{"compound": "BeZn3S4", "space_group": "P3m1", "system": "-1% biaxial strain in the (11-20) plane", "method": "PET-OMat-S (machine-learned potential)", "energy difference ΔE with respect to the unstrained lattice [meV atom⁻¹]": 1.735, "⟨σ∥⟩ (tension positive) [GPa]": -1.487}
{"compound": "beta-silver bismuth selenide", "system": "-2.4% biaxial strain in the (11-20) plane", "method": "DFT-PBE", "energy difference ΔE with respect to the unstrained lattice [meV atom⁻¹]": 7.707, "⟨σ∥⟩ (tension positive) [GPa]": -2.058}
{"compound": "ordered HgS0.5Se0.5", "space_group": "P3m1", "system": "-1.2% biaxial strain in the (0001) plane", "method": "PBEsol+D3(BJ)", "energy difference ΔE with respect to the unstrained lattice [meV atom⁻¹]": 1.710, "⟨σ∥⟩ (tension positive) [GPa]": -0.855}
{"compound": "ordered GaP0.875As0.125", "space_group": "F-43m", "system": "+2.25% biaxial strain in the (111) plane, other dimensions held", "method": "GFN1-xTB (tight binding)", "energy difference ΔE with respect to the unstrained lattice [meV atom⁻¹]": 11.13, "⟨σ∥⟩ (tension positive) [GPa]": 3.317}
{"compound": "WS2", "system": "sheet, +1.2% biaxial strain in its plane", "method": "DFT (LDA)", "energy difference ΔE with respect to the unstrained lattice [meV atom⁻¹]": 4.609, "mean in-plane stress (σxx + σyy)/2 (negative in compression) [N/m]": 2.207}
{"compound": "CaCdGeP2", "space_group": "P6_3mc", "system": "+1% uniaxial strain along [11-20]", "method": "DFT-PBE", "energy difference ΔE with respect to the unstrained lattice [meV atom⁻¹]": 0.572, "applied uniaxial stress (σ > 0 for tension) [GPa]": 0.753}
{"compound": "hexagonal LiO", "space_group": "P63/mmc", "system": "+1.6% uniaxial strain along [11-20], other dimensions held", "method": "PET-OMat-S (machine-learned potential)", "energy difference ΔE with respect to the unstrained lattice [meV atom⁻¹]": 1.006, "applied uniaxial stress (σ > 0 for tension) [GPa]": 2.454}
{"compound": "GeSi2O6", "space_group": "C2", "system": "+3% shear strain between [010] and [100]", "method": "AM05", "remark": "doubtful: it includes the strain energy of another functional's geometry", "energy difference ΔE with respect to the unstrained lattice [meV atom⁻¹]": 0.998}
{"compound": "Fe4CoNi3", "space_group": "P4mm", "system": "+2.4% biaxial strain in the (100) plane, other dimensions held", "method": "PET-OMat-S (machine-learned potential)", "energy difference ΔE with respect to the unstrained lattice [meV atom⁻¹]": 16.41, "⟨σ∥⟩ (tension positive) [GPa]": 9.344}
{"compound": "AlB2N3", "space_group": "Cm", "system": "+2% uniaxial strain along [001]", "method": "DFT-PBE", "energy difference ΔE with respect to the unstrained lattice [meV atom⁻¹]": 2.030, "applied uniaxial stress (σ > 0 for tension) [GPa]": 4.054}
{"compound": "rutile germania", "system": "+2.25% biaxial strain in the (001) plane", "method": "PET-OMat-S (machine-learned potential)", "energy difference ΔE with respect to the unstrained lattice [meV atom⁻¹]": 8.357, "⟨σ∥⟩ (tension positive) [GPa]": 5.714}
{"compound": "Fe2Co3Cu3", "space_group": "P4mm", "system": "+2.4% biaxial strain in the (001) plane", "method": "EAM (force field)", "energy difference ΔE with respect to the unstrained lattice [meV atom⁻¹]": 2.753, "⟨σ∥⟩ (tension positive) [GPa]": 1.309}